Computed values

crystal & system & method & remark & added area-specific resistance vs. the undoped boundary [fΩ m²] & area-normalized resistance [fΩ m²] & average probability of electron reflection [%] & conductance per area from the Landauer formula [×10¹⁵ S/m²] \\
\hline
Ti-doped Σ9 (221)[1-10] symmetric tilt grain boundary in bcc Mo & solute in place of Mo, solute density per area 3.36 nm⁻² & LAK + Landauer transport & the same calculation in r2SCAN missed its lab check on pure metals' clean boundaries; may not be converged & -0.090 & 0.854 & 49.6 & 0.5801 \\
tin-containing Σ = 3 (112)[1-10] symmetrical tilt boundary in face-centred cubic Ir & solute in place of Ir, solute density per area 5.52 nm⁻² & PBEsol with spin–orbit coupling + Landauer transport & the same calculation in r2SCAN missed its lab check on pure metals' clean boundaries; may not be converged & 0.249 & 0.850 & 61.8 & 0.7270 \\
F at the interface of a Σ7 (0001) twist bicrystal of hcp Ru & solute in place of Ru, solute density per area 2.26 nm⁻² & LAK + Landauer transport & the same calculation in r2SCAN missed its lab check on pure metals' clean boundaries; the solute changed the boundary's structure; may not be converged & 0.059 & 0.692 & 54.0 & 0.7797 \\
Ni at the coherent twin boundary of a Σ3 (111)[1-10] symmetric tilt bicrystal of fcc Al & solute in place of Al, solute density per area 1.21 nm⁻² & r2SCAN + Landauer transport & this method missed its lab check on pure metals' clean boundaries; the solute hardly binds there; the solute's site lies off the boundary plane; may not be converged & 0.007 & 0.143 & 16.6 & 1.166 \\
Ni substituting for Ru at the Σ5 (210)[001] symmetric tilt grain boundary in CsCl-type RuAl & 0.84 solute atoms per nm² & r2SCAN + Landauer transport & this method missed its lab check on pure metals' clean boundaries; the solute hardly binds there; the solute's site lies off the boundary plane; may not be converged & 0.13 & 1.93 & 72.1 & 0.3729 \\
N at the Σ11 (332) symmetric tilt boundary about [1-10] in fcc Cu & solute in interstitial positions, 3.34 per nm² of boundary area & r2SCAN + Landauer transport & this method missed its lab check on pure metals' clean boundaries; may not be converged & 0.295 & 0.478 & 34.9 & 0.7308 \\
Mg substituting for Al at the Σ3 (111)[1-10] symmetric tilt grain boundary in CsCl-type NiAl & solute coverage 7.04 atoms/nm² & r2SCAN + Landauer transport & this method missed its lab check on pure metals' clean boundaries; may not be converged & 0.671 & 1.37 & 59.7 & 0.4354 \\
interstitial N at the Σ5 (310)[001] symmetric tilt grain boundary in θ-CuAl2 & solute coverage 2.2 atoms/nm² & PBEsol + Landauer transport & the same calculation in r2SCAN missed its lab check on pure metals' clean boundaries; may include another fault beside the boundary; may not be converged & 0.364 & 0.811 & 43.7 & 0.5386 \\